- the aqueous cleavage of the Si-C bond of Si(OH)2-CH2 in the ring Si(OH)2CH2(SiH2CH2) (a cluster model of SiC or SiCO) by OH⁻, 3 further explicit waters, etchant at 1 mol/L, associative path: ωB97M-V/SMD//B3LYP-D4 (remark: this method missed its lab check; the change with temperature is unreliable) Gibbs free energy barrier at 80 °C (largest rise from the reactants or any preceding minimum) 56.6 kJ/mol, common logarithm of the transition-state theory (TST) rate per bond per second in 1 molar etchant at 80 °C 4.5
- Si(GeH$_3$)$_2$(OH)-GeH$_3$ + OH⁻ + N(CH$_3$)$_4$⁺ reaction (aqueous, Si-Ge cleavage, SiGe cluster model), 3 additional explicit water molecules, 1 M preassociated etchant, associative pathway: ωB97M-V/SMD//B3LYP-D4 (remark: this method missed its lab check; the change with temperature is unreliable; ωB97M-V's barriers for Ge and SiGe are far above those from measured etch rates) Gibbs free energy barrier at 80 °C (largest rise from the reactants or any preceding minimum) 57.3 kJ/mol, log10 of the per-bond transition state theory rate in s⁻¹ at 80 °C with 1 M preformed etchant complex 4.4
- the aqueous cleavage of the Si-C bond of Si(OH)3-CF3 (a cluster model of a low-k film, as made or after a plasma) by OH⁻, 3 further explicit waters, etchant at 1 mol/L, associative path: ωB97M-V/SMD//B3LYP-D4 (remark: this method missed its lab check; the change with temperature is unreliable) Gibbs free energy barrier at 80 °C (largest rise from the reactants or any preceding minimum) 51.7 kJ/mol, common logarithm of the transition-state theory (TST) rate per bond per second in 1 molar etchant at 80 °C 5.2
- aqueous reaction of HF with B(OH)$_2$-OSi(OH)$_3$ (a model cluster for borosilicate glass) that breaks the B–O bond, no further explicit solvent waters, etchant at 1 M, associative pathway: ωB97M-V/SMD//B3LYP-D4 (remark: this method missed its lab check; the change with temperature is unreliable) Gibbs free energy barrier at 80 °C (largest rise from the reactants or any preceding minimum) 108.4 kJ/mol, common logarithm of the transition-state theory (TST) rate per bond per second in 1 molar etchant at 80 °C -3.2
- attack of aqueous F⁻, accompanied by NH$_4$⁺, on SiO$_2$ (modeled by the Si(OH)F$_2$-OSi(OH)$_3$ cluster) with rupture of the Si–O bond, 3 additional explicit water molecules, 1 M preassociated etchant, associative pathway: ωB97M-V/SMD//B3LYP-D4 (remark: this method missed its lab check; the change with temperature is unreliable) Gibbs free energy barrier at 80 °C (largest rise from the reactants or any preceding minimum) 70.0 kJ/mol, log10 of the per-bond transition state theory rate in s⁻¹ at 80 °C with 1 M preformed etchant complex 2.5
- hydrolysis of the Si-Si bond in SiF$_3$-SiH$_2$OH (a cluster model of silicon) in aqueous solution, 3 additional explicit water molecules, pure water, associative mechanism: ωB97M-V/SMD//B3LYP-D4 (remark: this method missed its lab check; the change with temperature is unreliable) Gibbs free energy barrier at 80 °C (largest rise from the reactants or any preceding minimum) 92.5 kJ/mol, decadic logarithm of the Eyring–Polanyi rate per bond in s⁻¹ at 80 °C in neat water -0.8, Gibbs free energy barrier at 160 °C (largest rise from the reactants or any preceding minimum) 105.6 kJ/mol, decadic logarithm of the Eyring–Polanyi rate per bond in s⁻¹ at 160 °C in neat water 0.2
- aqueous cleavage of the Sn-O bond of Sn(OH)3-OSn(OH)2CH3 (a cluster model of a tin-oxo resist) by H2O2 (keeping its O-O bond), 3 additional explicit water molecules, 1 M etchant, pathway in which the metal first binds the incoming group: ωB97M-V/SMD//B3LYP-D4 (remark: this method missed its lab check; the change with temperature is unreliable; the metal has fewer neighbors than in many solids, so may react far more easily than its film; the metal may hold too few waters; ωB97M-V's barriers on metals are below measured ones; forms with a further bridge, which can be much lower, were left out) Gibbs free energy barrier at 80 °C (largest rise from the reactants or any preceding minimum) 47.2 kJ/mol, common logarithm of the transition-state theory (TST) rate per bond per second in 1 molar etchant at 80 °C 5.9
- aqueous cleavage of the Hf-O bond of Hf(OH)3-OTi(OH)3 (a cluster model of doped or mixed HfO2) by acid hydrolysis with H3O⁺, microsolvated by 3 additional H2O, c(etchant) = 1 mol/L, bond hydrolysis: ωB97M-V/SMD//B3LYP-D4 (remark: this method missed its lab check; the change with temperature is unreliable; the metal has fewer neighbors than in many solids, so may react far more easily than its film; the metal may hold too few waters; ωB97M-V's barriers on metals are below measured ones; forms with a further bridge, which can be much lower, were left out) Gibbs free energy barrier at 80 °C (largest rise from the reactants or any preceding minimum) 63.1 kJ/mol, common logarithm of the transition-state theory (TST) rate per bond per second in 1 molar etchant at 80 °C 3.5, Gibbs free energy barrier at 160 °C (largest rise from the reactants or any preceding minimum) 65.6 kJ/mol, common logarithm of the transition-state theory (TST) rate per bond per second in 1 molar etchant at 160 °C 5.0
- aqueous-phase oxidative attack of H$_2$SO$_5$ on the Ge–Ge bond of a Ge(GeH$_3$)$_3$-GeH$_3$ cluster representing germanium, 3 extra waters included explicitly, relative to the preassociated etchant at 1 M, single-step oxidation path: ωB97M-V/SMD//B3LYP-D4 (remark: this method missed its lab check; the change with temperature is unreliable; probably too high, as this functional overestimates saddles with a long O-O bond; ωB97M-V's barriers for Ge and SiGe are far above those from measured etch rates) Gibbs free energy barrier at 80 °C (largest rise from the reactants or any preceding minimum) 152.3 kJ/mol, log10 of the per-bond transition state theory rate in s⁻¹ at 80 °C with 1 M preformed etchant complex -9.7, Gibbs free energy barrier at 130 °C (largest rise from the reactants or any preceding minimum) 161.0 kJ/mol, log10 of the per-bond transition state theory rate in s⁻¹ at 130 °C with 1 M preformed etchant complex -7.9
- Ge–Si bond oxidation by aqueous H$_2$O$_2$/NH$_3$ in the GeH$_2$(OH)-SiH$_3$ cluster model of SiGe, stepwise oxidation by 1 molar preassociated etchant with 3 added explicit waters: ωB97M-V/SMD//B3LYP-D4 (remark: this method missed its lab check; the change with temperature is unreliable; ωB97M-V's barriers for Ge and SiGe are far above those from measured etch rates) Gibbs free energy barrier at 80 °C (largest rise from the reactants or any preceding minimum) 80.7 kJ/mol, log10 of the per-bond transition state theory rate in s⁻¹ at 80 °C with 1 M preformed etchant complex 0.9
- the aqueous cleavage of the Si-C bond of SiF3-CH2SiH3 (a cluster model of SiC or SiCO) by NH2O⁻, 3 further explicit waters, etchant at 1 mol/L, associative path: ωB97M-V/SMD//B3LYP-D4 (remark: this method missed its lab check; the change with temperature is unreliable) Gibbs energy of activation at 80 °C taken as the largest increase from the reactants or any preceding minimum on or off the reaction path 129.9 kJ/mol, common logarithm of the transition-state theory (TST) rate per bond per second in 1 molar etchant at 80 °C -6.3
- breaking of the Ta-O bond in a cluster model of Ta$_2$O$_5$, TaO(OH)$_2$-OTaO(OH)$_2$, on reaction with OH⁻ in the aqueous phase, microsolvated by 2 additional H2O, c(etchant) = 1 mol/L, bond hydrolysis: ωB97M-V/SMD//B3LYP-D4 (remark: this method missed its lab check; the change with temperature is unreliable; rough, as its top isn't a saddle; the metal has fewer neighbors than in many solids, so may react far more easily than its film; the metal may hold too few waters; ωB97M-V's barriers on metals are below measured ones; forms with a further bridge, which can be much lower, were left out) Gibbs free energy barrier at 80 °C (largest rise from the reactants or any preceding minimum) 50.2 kJ/mol, common logarithm of the transition-state theory (TST) rate per bond per second in 1 molar etchant at 80 °C 5.4
- aqueous-phase scission of the germanium–oxygen bond in Ge(OH)$_3$-OGe(OH)$_3$ (a molecular model for GeO$_2$) by the F⁻ ion, microsolvated with 1 extra H2O, 1 mol·L⁻¹ etchant, associative (via adduct): ωB97M-V/SMD//B3LYP-D4 (remark: this method missed its lab check; the change with temperature is unreliable; with so few waters the barrier may be far off) Gibbs free energy barrier at 80 °C (largest rise from the reactants or any preceding minimum) 61.7 kJ/mol, common logarithm of the transition-state theory (TST) rate per bond per second in 1 molar etchant at 80 °C 3.7
- H$_2$O$_2$ oxidation of the Si–H bond of the Si model cluster SiH(SiH$_3$)$_2$–H in water, 1 mol/L etchant, direct one-step oxidation, no extra explicit H2O: ωB97M-V/SMD//B3LYP-D4 (remark: this method missed its lab check; the change with temperature is unreliable) Gibbs free energy barrier at 80 °C (largest rise from the reactants or any preceding minimum) 176.0 kJ/mol, common logarithm of the transition-state theory (TST) rate per bond per second in 1 molar etchant at 80 °C -13.2
- breaking of the Al-N bond in a cluster model of AlN, Al(NH$_2$)$_2$(NH$_3$)-NHAl(NH$_2$)$_2$(NH$_3$), on reaction with H$_3$PO$_4$ in the aqueous phase, 3 additional explicit water molecules, 1 M etchant, pathway in which the metal first binds the incoming group: ωB97M-V/SMD//B3LYP-D4 (remark: this method missed its lab check; the change with temperature is unreliable; the metal has fewer neighbors than in many solids, so may react far more easily than its film; the metal may hold too few waters; ωB97M-V's barriers on metals are below measured ones; forms with a further bridge, which can be much lower, were left out) Gibbs free energy barrier at 80 °C (largest rise from the reactants or any preceding minimum) 58.6 kJ/mol, common logarithm of the transition-state theory (TST) rate per bond per second in 1 molar etchant at 80 °C 4.2, Gibbs free energy barrier at 160 °C (largest rise from the reactants or any preceding minimum) 58.2 kJ/mol, common logarithm of the transition-state theory (TST) rate per bond per second in 1 molar etchant at 160 °C 5.9
- HF$_2$⁻-mediated aqueous cleavage, with NH$_4$⁺, of the Si-Si bond of SiHF-Si on a cage edge, in a ten-atom silicon cluster model capped with H mimicking a (100) face, 3 additional explicit water molecules, 1 M preassociated etchant, associative pathway: ωB97M-V/SMD//B3LYP-D4 (remark: this method missed its lab check; the change with temperature is unreliable) Gibbs free energy barrier at 80 °C (largest rise from the reactants or any preceding minimum) 69.2 kJ/mol, log10 of the per-bond transition state theory rate in s⁻¹ at 80 °C with 1 M preformed etchant complex 2.6
- Si–N bond-breaking reaction between H$_3$PO$_4$ and SiF$_3$-NHSiH$_3$ (silicon nitride in the cluster approximation) under aqueous conditions, microsolvated with 1 extra H2O, 1 mol·L⁻¹ etchant, associative (via adduct): ωB97M-V/SMD//B3LYP-D4 (remark: this method missed its lab check; the change with temperature is unreliable; ωB97M-V's Si-N barriers are far below those from measured etch rates) Gibbs free energy barrier at 80 °C (largest rise from the reactants or any preceding minimum) 49.8 kJ/mol, common logarithm of the transition-state theory (TST) rate per bond per second in 1 molar etchant at 80 °C 5.5, Gibbs free energy barrier at 160 °C (largest rise from the reactants or any preceding minimum) 53.4 kJ/mol, common logarithm of the transition-state theory (TST) rate per bond per second in 1 molar etchant at 160 °C 6.5
- Si–F bond scission by OH⁻(aq) in the Si(SiH$_3$)$_3$–F cluster representing a halogen-etched Si surface, with 6 extra explicit water molecules and 1 M etchant, via an associative route: ωB97M-V/SMD//B3LYP-D4 (remark: this method missed its lab check; the change with temperature is unreliable) Gibbs free energy barrier at 80 °C (largest rise from the reactants or any preceding minimum) 16.8 kJ/mol, common logarithm of the transition-state theory (TST) rate per bond per second in 1 molar etchant at 80 °C 10.4
- breaking of the Ga-As bond in a cluster model of GaAs, Ga(OH)$_2$(H$_2$O)-AsH$_2$, on reaction with HF in the aqueous phase, 2 additional explicit water molecules, 1 M etchant, pathway in which the metal first binds the incoming group: ωB97M-V/SMD//B3LYP-D4 (remark: this method missed its lab check; the change with temperature is unreliable; the metal has fewer neighbors than in many solids, so may react far more easily than its film; the metal may hold too few waters; ωB97M-V's barriers on metals are below measured ones) Gibbs free energy barrier at 80 °C (largest rise from the reactants or any preceding minimum) 80.0 kJ/mol, common logarithm of the transition-state theory (TST) rate per bond per second in 1 molar etchant at 80 °C 1.0
- aqueous oxidation of the Si-P bond of Si(OH)3-PH2 (a cluster model of phosphorus-doped silicon) by HO2⁻, 1 M etchant, +3 explicit H2O, multi-step oxidation: ωB97M-V/SMD//B3LYP-D4 (remark: this method missed its lab check; the change with temperature is unreliable) Gibbs free energy barrier at 80 °C (largest rise from the reactants or any preceding minimum) 51.0 kJ/mol, common logarithm of the transition-state theory (TST) rate per bond per second in 1 molar etchant at 80 °C 5.3
- breaking of the Ge-Se bond in a cluster model of GeSe, GeH$_2$(OH)-SeGeH$_3$, on reaction with OH⁻ in the aqueous phase, direct reaction in 1 M etchant without forming an adduct, 3 extra explicit solvent waters: ωB97M-V/SMD//B3LYP-D4 (remark: this method missed its lab check; the change with temperature is unreliable) Gibbs free energy barrier at 80 °C (largest rise from the reactants or any preceding minimum) 52.6 kJ/mol, common logarithm of the transition-state theory (TST) rate per bond per second in 1 molar etchant at 80 °C 5.1
- H$_3$PO$_4$-assisted hydrolysis of the Si–Ge bond in the SiGe cluster model SiH(OH)$_2$-GeH$_3$ in aqueous solution, with 3 extra explicit water molecules and 1 M etchant, via an associative route: ωB97M-V/SMD//B3LYP-D4 (remark: this method missed its lab check; the change with temperature is unreliable; ωB97M-V's barriers for Ge and SiGe are far above those from measured etch rates) Gibbs free energy barrier at 80 °C (largest rise from the reactants or any preceding minimum) 98.8 kJ/mol, common logarithm of the transition-state theory (TST) rate per bond per second in 1 molar etchant at 80 °C -1.7, Gibbs free energy barrier at 160 °C (largest rise from the reactants or any preceding minimum) 115.9 kJ/mol, common logarithm of the transition-state theory (TST) rate per bond per second in 1 molar etchant at 160 °C -1.0
- the aqueous cleavage of the Si-O bond of Si(OH)3-OH by F⁻, 4 further explicit waters, etchant at 1 mol/L, associative path: ωB97M-V/SMD//B3LYP-D4 (remark: this method missed its lab check; the change with temperature is unreliable) Gibbs free energy barrier at 80 °C (largest rise from the reactants or any preceding minimum) 82.6 kJ/mol, common logarithm of the transition-state theory (TST) rate per bond per second in 1 molar etchant at 80 °C 0.6
- acidic Si–Ge hydrolysis (cluster: SiH(GeH$_3$)(OH)-GeH$_3$, model for: SiGe, etchant: aq. H$_3$O⁺), direct reaction in 1 M etchant without forming an adduct, 3 extra explicit solvent waters: ωB97M-V/SMD//B3LYP-D4 (remark: this method missed its lab check; the change with temperature is unreliable; probably too high, as the hydronium must stay beside the bond; ωB97M-V's barriers for Ge and SiGe are far above those from measured etch rates) Gibbs free energy barrier at 80 °C (largest rise from the reactants or any preceding minimum) 146.0 kJ/mol, common logarithm of the transition-state theory (TST) rate per bond per second in 1 molar etchant at 80 °C -8.7, Gibbs free energy barrier at 160 °C (largest rise from the reactants or any preceding minimum) 163.5 kJ/mol, common logarithm of the transition-state theory (TST) rate per bond per second in 1 molar etchant at 160 °C -6.8